DFT results

(11-20) Pt2Ni2GeSi surface in P3m1, 3.9 Å thick film / PBEsol / surface energy: 1.77 J/m²
(10-10) wurtzite BeO surface in P63mc, 7.0 Å thick film / LDA (remark: doubtful: it includes the strain energy of another functional's geometry) / surface energy: 1.69 J/m²
(100) PbGeSSe surface in Pmn21, 6.1 Å thick film / LDA (remark: doubtful: it includes the strain energy of another functional's geometry) / surface energy: 0.54 J/m²
(0001) hcp Ag surface, 21.1 Å thick film / PBEsol / surface energy: 0.99 J/m²; vs measured: Ag (Fm-3m): mean surface energy = 1.1 J/m² (solid-vapour, at the melting point)
Al5PAs3Sb in Imm2, (010) surface, 4.1 Å film / PBEsol (remark: doubtful: it includes the strain energy of another functional's geometry) / surface energy: 0.65 J/m²
(11-20) NaSnN surface in P63mc, 8.3 Å thick film / LDA (remark: doubtful: it includes the strain energy of another functional's geometry) / surface energy: 0.96 J/m²
(110) BN surface in F-43m, 12.8 Å thick film / PBE / surface energy: 2.78 J/m²
ZnGePAs in R3m, (11-20) surface, 5.9 Å film / PET-MAD-S 1.6 (machine-learned potential) / surface energy: 0.80 J/m²
(11-20) Mg2Hg2S3Se surface in R3m, 10.5 Å thick film / PET-OMAD-S (machine-learned potential) / surface energy: 0.38 J/m²
(100) Ga3P2As surface in I-4m2, 3.9 Å thick film / PBEsol / surface energy: 0.65 J/m²
MgAg3 in I4/mmm, (100) surface, 8.2 Å film / EAM (force field) / surface energy: 0.80 J/m²
(111) IrAl3 surface in Pm-3m, 13.3 Å thick film / PBEsol (remark: doubtful: the k-mesh, or the interpolation on it, may be too coarse) / surface energy: 1.06 J/m²
YSc2InN4 in I4/mmm, (100) surface, 11.6 Å film / PBEsol / surface energy: 1.04 J/m²
(001) C49 TiSi2 surface, 7.2 Å thick film / PBEsol (remark: doubtful: it includes the strain energy of another functional's geometry) / surface energy: 1.88 J/m²
(100) TaVN2 surface in Imm2, 7.1 Å thick film / r2SCAN (remark: doubtful: it includes the strain energy of another functional's geometry) / surface energy: 3.42 J/m²
(11-20) InGaSbAs surface in P3m1, 4.4 Å thick film / CHGNet 0.3.0 (machine-learned potential) / surface energy: 0.19 J/m²